Computed values

crystal  symmetry  functional  result  observed
BiO4Y  I4_1/amd  HSE06  calculated smallest direct band-gap energy Eg,dir 2.55 eV  -
Cu3Se2Tl  C2/m  HSE06  calculated smallest direct band-gap energy Eg,dir 1.15 eV; density 7.54 g/cm³  -
Ba4I5Sb  Immm  HSE06  calculated smallest direct band-gap energy Eg,dir 1.96 eV  -
CsI  Fm-3m  HSE06  calculated smallest direct band-gap energy Eg,dir 4.98 eV  CsI (Pm-3m): band gap 6.2 eV